Calculated properties

- ordered Ga$_{0.75}$In$_{0.25}$N [P-43m, No. 215]: PET-MAD-S 1.6 (machine-learned potential) bulk modulus 175 GPa
- Mg3CdSe2Te2 [Pmmm]: DFT-PBEsol bulk modulus 58 GPa
- Lu$_{2}$Si$_{3}$N$_{4}$O$_{3}$ [P-42$_{1}$m, No. 113]: DFT-r2SCAN bulk modulus 174 GPa
- GaAlP2 [P-4m2], on the lattice of GaAlAs2: MACE-MPA-0 (machine-learned potential) bulk modulus 50 GPa
- Rh (elemental rhodium): DFT-PBE bulk modulus 259 GPa [measured: bulk modulus 280.1 GPa (fcc)]
- InGaSb2 [P3m1]: DFT-PBE bulk modulus 40 GPa
- ordered In$_{2}$S$_{1.5}$Se$_{1.5}$ [P2/m, No. 10]: PBE+D3(BJ) bulk modulus 37 GPa
- B2 AuLu [Pm-3m]: SevenNet-l3i5 (machine-learned potential) bulk modulus 96 GPa